Simulation summary

PBEsol+DMFT predicts that orthorhombic barium erbium nickel oxide (BaEr2NiO5) (Immm) has a maximum long-time d-shell magnetic moment in the paramagnetic phase of 1.822 μ_B and a maximum short-time (τ = 0) d-shell moment of 1.878 μ_B.